Q: What does r2SCAN give for an isolated Cu solute atom in L12 ScIn3?
A: The heat of solution of copper on the indium sublattice is 0.08 eV, the In-site substitutional solution enthalpy of Cu at solute saturation is 0.22 eV, the volume change per Cu atom substituting for In is -16.3 Å³ and the Eb(Cu_In–vacancy) is -0.01 eV.